We ran r²SCAN on r²SCAN+rVV10 geometries on a surface Hf atom (bonded to 6 O, and to F of the adsorbate; 1.2 Å below the adsorbate-free surface's top heavy atom) beside reacted NF3 (split into N (on O) and 3 × F (on Hf)) on clean m-HfO₂(001) (surface coverage 0.95 nm⁻²) (remark: the surface is metastable, as it has a lower form; other products may be lower) and found that its atoms-in-molecules (AIM) charge on Hf in the ground state is 2.64 e and its Bader charge of Hf with the core hole (hole charge included) is 2.79 e.